{"formula": "Fe3Co4Ge", "sg": "P4/mmm", "case": "Pt substituting for Co, 1 in 16", "xc": "PBEsol+DMFT", "largest lasting moment of a d shell in the paramagnet [μB]": 2.564, "largest instantaneous moment of a d shell [μB]": 2.772}
{"formula": "RuI3", "sg": "P-31m", "case": "sheet, 1 layer", "xc": "PBEsol+DMFT", "largest lasting moment of a d shell in the paramagnet [μB]": 0.721, "largest instantaneous moment of a d shell [μB]": 1.490, "mass enhancement of the quasiparticles": 2.000}